| Formula | Space group | Case | Functional | Remark | Result |
|---|---|---|---|---|---|
| 4-layer stack of InSe in AbbA BccB AbbA BccB stacking | - | stacking order: bottom → top, anions: uppercase, applied field: D/ε0 out of plane, positive direction: up, geometry: fixed, step: top vacuum − bottom vacuum, bare field drop: excluded | DFT-LDA | not checked against measurements | electrostatic potential jump at a displacement field of 2 V/nm 5856.5 mV |
| amorphous oxide with a metal composition of In:Ga:Zn = 2:1:1 | - | O atom (bonded to 1 In, 1 Ga and 1 Zn; 2.69 Å from the defect) at an O vacancy (charge 0; the missing O was bonded to 1 In and 2 Ga; nearest metals In at 1.5 Å, Ga at 1.7 Å, Ga at 2.8 Å, Zn at 3.2 Å and Zn at 3.3 Å) | DFT (r2SCAN) | such values missed their lab check; a learned potential made the glass | ¹⁷O QCC (C_Q) -2.80 MHz; EFG asymmetry parameter η 0.62 |
| breakup of the free negative ion GaH2(NiPr2)⁻ into GaH(NiPr2) and H⁻ fragments | - | - | ωB97M-V//ωB97X-D3(BJ) | not checked against measurements; the ion is at best metastable | 0 K dissociation energy 2.67 eV |
| the reaction CCN* → CN* + C* on Si-terminated NbSi2(10-12) | - | - | harmonic transition-state theory on optB88-vdW//rev-vdW-DF2 | the same calculation in rev-vdW-DF2 missed its lab check on barriers; the surface itself rearranges | log10 of the rate constant of the forward reaction in s⁻¹ at 200 °C -1.7; log10 of the rate constant of the forward reaction in s⁻¹ at 300 °C 0.9; log10 of the rate constant of the forward reaction in s⁻¹ at 400 °C 2.8; log10 kb (s⁻¹ per site, unit coverages) at 300 °C 5.9 |
| Co native oxide surface model: wurtzite CoO(0001), 5.7 OH/nm², all bridging | - | tricarbonyl(trimethylenemethane)ruthenium adsorbed on a full inhibitor layer of acetylacetone (enol) (bound by Hacac + OH* → C5H7O2* + H2O; 2.8 per nm²), less one molecule per cell,, cell footprint 1.40 nm² | rev-vdW-DF2//r²SCAN+rVV10 | not checked against measurements; this method nearly closes the oxide's gap | molecular ΔE_ads (negative for binding) -0.48 eV |
| SiH adlayer/HfSi(210) (Si-terminated, b < c < a) | - | 1.07 nm² of surface per periodic cell | rev-vdW-DF2 | lies above a mixture of thinner and denser layers in rev-vdW-DF2 | work function Φ at 5.6 nm⁻² 4.79 eV; mean net charge per adsorbate from Bader analysis, coverage 5.6 per nm² -0.29 e |
| gaseous IrFCl2⁻ | - | doublet, anion of: dichlorofluoroiridium | ωB97M-V//ωB97X-D3(BJ) | - | ΔEel(doublet → quartet) 0.15 eV |
| CHCCC adsorbed on Ru(10-15) | - | - | RPBE//rev-vdW-DF2 | the same calculation in rev-vdW-DF2 missed its lab check | E_form using CH4 gas and H2 gas as references 5.93 eV |
| Si(110) surface with all other sites capped by H | - | band of the Si-H stretch of SiH bonded to two Cl and Si (one mode per cell) at the reacting site after the step SiH2Cl2(g) → SiHCl2* + H* (at two bonded surface atoms (bare Si and bare Si)), cell covering 1.3 square nanometres | rev-vdW-DF2 | the product may have lower forms | harmonic frequency 2175 cm^-1 |
| BO* → B* + O* on Rh(211) | - | - | optB88-vdW//rev-vdW-DF2 | the same calculation in rev-vdW-DF2 missed its lab check | transition-state energy relative to the adsorbed reactant 1.86 eV |
| oxygen vacancy (V_O) in amorphous indium gallium zinc oxide with In:Ga:Zn = 4:2:3 | - | mean over samples | HISS + transition-state theory with r²SCAN prefactors | a learned potential made the glass; not checked against measurements | log₁₀(D / cm² s⁻¹) in charge state +2 at 100 °C -22.0; log₁₀(D / cm² s⁻¹) in charge state +2 at 200 °C -17.5; log₁₀(D / cm² s⁻¹) in charge state +2 at 300 °C -14.6; log₁₀(D / cm² s⁻¹) in charge state +2 at 400 °C -12.6 |
| amorphous ternary oxide containing gallium and zinc in a mole ratio of 5 to 1 | - | Ga atom (bonded to 4 O; 3.96 Å from the defect) at an O vacancy (charge 0; the missing O was bonded to 2 Ga and 2 Zn; nearest metals Zn at 1.6 Å, Ga at 1.6 Å, Zn at 2.2 Å, Ga at 2.3 Å and Ga at 3.2 Å) | DFT (r2SCAN) | such values missed their lab check; a learned potential made the glass | ⁷¹Ga quadrupolar coupling constant C_Q 9.9 MHz; EFG asymmetry parameter η 0.56 |
| gas-phase reaction AlH2(SH) → AlH + H2S | - | - | CCSD(T)//PBE0-D3(BJ) | not checked against measurements | heat of reaction at 298 K (ΔH, negative if exothermic) 224.8 kJ/mol |
| Cr single atom + 2 V_S (adjacent, both top layer) in free-standing 1H-MoS2 monolayer | - | at its adsorption site for approach from above | r²SCAN+rVV10 | this method missed its lab check | z coordinate relative to the sheet's mid-plane 2.06 Å |
| F_W defect 2.2 Å below the W(110) surface | - | - | r²SCAN+rVV10 on rescaled rev-vdW-DF2 geometries | the same calculation in rev-vdW-DF2 missed its lab check on pure metals | substitutional formation energy E_f (μ_F from gaseous HF minus 1/2 H2, μ_W from bulk solid W) 4.41 eV; segregation energy E_seg with respect to the same type of site at a depth of 4.4 Å (negative if this site is favoured) -0.51 eV |
| TaP | I41md | - | PBEsol + non-self-consistent spin-orbit coupling on rescaled r²SCAN geometries | not checked against measurements | area-normalized bulk ballistic conductance G_bal/A along [100] at 300 K 0.0357 ×10¹⁵ S/m² |